First-principles data

According to HISS, trigonal In<sub>5</sub>Ga<sub>3</sub>Se<sub>5</sub>S<sub>3</sub> in No. 156 has a theoretical widest gap near the Fermi level of 1.719 eV and a theoretical gap between filled and empty levels of 1.719 eV.